Simulation summary

An O atom (bonded to 2 Ga and 1 Zn; 2.85 Å from the defect) at an O vacancy (charge 0; the missing O was bonded to 2 Ga and 1 Zn; nearest metals Ga at 1.4 Å, Ga at 1.5 Å, Zn at 2.1 Å, Zn at 3.1 Å and Ga at 3.1 Å) in amorphous Ga-Zn oxide (Ga:Zn = 2:1) was studied in HSE06 on r2SCAN geometries (remark: such values missed their lab check; a learned potential made the glass), where its nuclear quadrupole coupling constant C_Q of ¹⁷O equals 5.27 MHz.
A C atom (in C2H5S; bonded to 3 H and C) of reacted EtSH (split into C2H5S (on W) and H (on W)) on W(110), with half a layer of O in threefold hollows (2×1) (coverage 0.88 per nm²) was studied in r2SCAN+rVV10 (remark: other products may be lower), where its bonded C–H distance equals 1.09 Å, its d(C–C) equals 1.51 Å and its height along the surface normal, measured from the adsorbate-free slab's topmost heavy atom equals 2.6 Å.